First-principles data

BaIn (Cmcm, No. 63) / r2SCAN+rVV10 / shear modulus 18 GPa / Young's modulus 45 GPa
TiTe4 (P4/mcc, No. 124) / r2SCAN+rVV10 / shear modulus 23 GPa / Young's modulus 57 GPa
LiCaBr3 (P21/m, No. 11) / DFT-HSE06 / computed least direct gap 5.97 eV
YAl3N4 (Cm, No. 8) / evGW0 / computed band gap 4.24 eV
TiNb5C4 (C2/m, No. 12), neutral carbon-site vacancy (V_C) / DFT-r2SCAN / change of the net moment by a vacancy 0.00 μB
Cd4BeTe5 (I-4, No. 82) / DFT-HSE06 / computed band gap 1.92 eV
Cu2InGaTe4 (I-4) / the study of doping limits (r2SCAN, against HSE06's band edges) / n-type doping limit below the conduction-band bottom 0.43 eV / p-type doping limit above the valence-band top -0.29 eV / lower doping limit -0.29 eV
zinc-blende ZnS (F-43m) / an optimally tuned hybrid (PBE-based) / tuned share of exact exchange at short range 31.5 % / spread of the Wannier function that it's tuned on 2.05 Å²